Calculated properties

According to DD-PBE0 on HSE06 geometries, C on Si's site next to S on O's site in α-quartz SiO2 (space group P3221) (charge -1, spin 1/2, about C1 symmetry, nucleus: O with 1 C at 1.36 Å and 1 Si at 1.63 Å, 1.36 Å from the atom with the most spin) (remark: a lower, rearranged state exists) has an isotropic ¹⁷O hyperfine coupling a of -13.4 MHz, an axial ¹⁷O hyperfine coupling b (A∥ = a + 2b) of -17.6 MHz, a quadrupole coupling eQVzz/h of ¹⁷O of -9.35 MHz and a net spin on the atom (in its Voronoi cell) of 0.087 electrons. At the PBEsol on HSE06 geometries level, a Ga–vacancy defect pair (GaMg–VMg) in rock-salt magnesia (charge +2, spin 3/2, about C2v symmetry, nucleus: O with 5 Mg at 2.13 to 2.23 Å, with the most spin, mean of 2 alike) shows an isotropic ¹⁷O hyperfine coupling a of -7.89 MHz, an axial ¹⁷O hyperfine coupling b (A∥ = a + 2b) of -22.2 MHz, a quadrupole coupling eQVzz/h of ¹⁷O of -7.68 MHz and a net spin on the atom (in its Voronoi cell) of 0.501 electrons. According to r²SCAN on HSE06 geometries, Ga on Hf's site next to a vacancy of O in HfZrO4 (space group Pc) (polar orthorhombic phase, Hf and Zr in alternate (001) planes, charge +2, spin 1/2, on the O site with 2 Hf and 1 Zr at a mean 2.11 Å, about C1 symmetry, nucleus: O with 2 Zr at 2.13 to 2.45 Å and 2 Hf at 2.18 to 2.25 Å, 2.79 Å from the atom with the most spin) (remark: in a test radical the isotropic part was over 25% off the all-electron value) has an isotropic ¹⁷O hyperfine coupling a of -8.10 MHz and an axial ¹⁷O hyperfine coupling b (A∥ = a + 2b) of -6.99 MHz. According to PBEsol on HSE06 geometries, S on O's site next to Sn on Hf's site in monoclinic HfO2 (space group P21/c) (charge -1, spin 1/2, on the O site with 3 Hf at a mean 2.08 Å, about C1 symmetry, nucleus: O with 3 Hf at 2.07 to 2.12 Å, 5.01 Å from the atom with the most spin) (remark: this charge is never the stable one) has an isotropic ¹⁷O hyperfine coupling a of -9.73 MHz, an axial ¹⁷O hyperfine coupling b (A∥ = a + 2b) of -3.89 MHz and a net spin on the atom (in its Voronoi cell) of 0.029 electrons. According to r²SCAN on HSE06 geometries, Co on Zr's site in monoclinic ZrO2 (space group P21/c) (charge +1, spin 2, about C1 symmetry, nucleus: O with 1 Co at 2.08 Å and 3 Zr at 2.11 to 2.23 Å, 2.08 Å from the atom with the most spin) (remark: a lower, rearranged state exists; the ground state is unsure; in a test radical the isotropic part was over 25% off the all-electron value) has an isotropic ¹⁷O hyperfine coupling a of -16.6 MHz and an axial ¹⁷O hyperfine coupling b (A∥ = a + 2b) of -4.47 MHz. According to HSE, a F–N defect pair (FO–NO) in zircon-type hafnium orthosilicate (charge -1, spin 1/2, about Cs symmetry, nucleus: O with 1 Si at 1.65 Å and 2 Hf at 2.08 to 2.25 Å, 1.65 Å from the atom with the most spin, mean of 2 alike) (remark: this charge is never the stable one) has an isotropic ¹⁷O hyperfine coupling a of -33.6 MHz, an axial ¹⁷O hyperfine coupling b (A∥ = a + 2b) of -7.02 MHz, a net spin on the atom (in its Voronoi cell) of 0.046 electrons, a net s spin on the atom (in its PAW sphere) of 0.004 electrons and a net p spin on the atom (in its PAW sphere) of 0.030 electrons. According to PBEsol on HSE06 geometries, a Li–S defect pair (LiGa–SO) in beta-gallia (charge -1, spin 1/2, on the Ga site with 4 O at a mean 1.84 Å and the O site with 3 Ga at a mean 1.91 Å, about Cs symmetry, nucleus: O with 2 Ga at 1.79 to 1.84 Å and 1 Li at 1.82 Å, 2.86 Å from the atom with the most spin, mean of 2 alike) (remark: this charge is never the stable one) has an isotropic ¹⁷O hyperfine coupling a of -16.6 MHz, an axial ¹⁷O hyperfine coupling b (A∥ = a + 2b) of -15.0 MHz, a quadrupole coupling eQVzz/h of ¹⁷O of -5.19 MHz and a net spin on the atom (in its Voronoi cell) of 0.096 electrons. According to DD-PBE0 on HSE06 geometries, a Hf–Hf defect pair (HfAl–HfAl) in alpha-aluminium oxide (space group R-3c) (charge +1, spin 1/2, about D3 symmetry, nucleus: O with 3 Al at 1.85 to 2.00 Å and 1 Hf at 2.01 Å, 2.01 Å from the atom with the most spin, mean of 6 alike) has an isotropic ¹⁷O hyperfine coupling a of -1.09 MHz, an axial ¹⁷O hyperfine coupling b (A∥ = a + 2b) of -1.97 MHz and a net spin on the atom (in its Voronoi cell) of 0.018 electrons. At the PBEsol on HSE06 geometries level, Hg at the Ti position (HgTi) in tetragonal strontium titanium oxide (space group I4/mcm) (charge -1, spin 1/2, about C1 symmetry, nucleus: O with 1 Ti at 1.87 Å, 1 Hg at 2.12 Å and 3 Sr at 2.54 to 3.04 Å, 2.12 Å from the atom with the most spin, mean of 2 alike) (remark: this charge is never the stable one; some of the distortion may be the host's own) shows an isotropic ¹⁷O hyperfine coupling a of -42.2 MHz, an axial ¹⁷O hyperfine coupling b (A∥ = a + 2b) of -21.1 MHz, a quadrupole coupling eQVzz/h of ¹⁷O of -4.91 MHz and a net spin on the atom (in its Voronoi cell) of 0.132 electrons. At the r²SCAN on HSE06 geometries level, an Al–Si defect pair (AlGe–SiGe) in alpha-quartz germanium oxide (space group P3121) (charge +1, spin 1, about C1 symmetry, nucleus: O with 1 Al at 1.68 Å and 1 Ge at 1.73 Å, 2.95 Å from the atom with the most spin) (remark: in a test radical the isotropic part was over 25% off the all-electron value) shows an isotropic ¹⁷O hyperfine coupling a of -11.4 MHz and an axial ¹⁷O hyperfine coupling b (A∥ = a + 2b) of -9.00 MHz.